DFT results

[PBE0-D4//rev-vdW-DF2] solid Ga(C4H10NO)(tBu)2 (C4H10NO has SMILES CNCCC[O-]), molecular crystal, space group Pbcn, 8 formula units per primitive cell (remark: the same calculation in rev-vdW-DF2 missed its lab check on differences between like compounds): magnitude of the static lattice energy (vibrations neglected) = 108.1 kJ/mol, enthalpy of sublimation at 298 K, estimated as the static sublimation energy minus 2RT = 103.1 kJ/mol, D4 vdW part of the vibrationless sublimation energy = 94.1 kJ/mol
[PBE0-D4//rev-vdW-DF2] sublimation 1/2 Ga2(C9H14N2)2(Me)2(s) → GaC10H17N2(g) (C9H14N2 has SMILES CC(C)(C)[N-]Cc1ccc[n-]1), hypothetical molecular crystal built by substitution into the Al analogue's structure, C2/c, 4 f.u. per primitive cell (remark: the same calculation in rev-vdW-DF2 missed its lab check on differences between like compounds): magnitude of the static lattice energy (vibrations neglected) = 170.4 kJ/mol, enthalpy of sublimation at 298 K, estimated as the static sublimation energy minus 2RT = 165.4 kJ/mol